Within HSE06 on r2SCAN geometries, a Zn atom (bonded to 5 O; to 4 O without the defect; 3.43 Å from the defect) at an O vacancy holding one H (charge -1; as H on metal; the missing O was bonded to 2 In and 2 Zn; nearest metals Zn at 1.6 Å, Zn at 2.2 Å, In at 2.3 Å, In at 2.6 Å and Zn at 3.1 Å) in am-InGaZnO4 (remark: such values missed their lab check; a learned potential made the glass; it may ionize in a larger cell; metals trap two of the electrons, and in HSE06 such forms are almost never as stable as charge +1; includes a lasting rearrangement of the glass) is found to have a nuclear quadrupole coupling constant C_Q of ⁶⁷Zn of 24.6 MHz.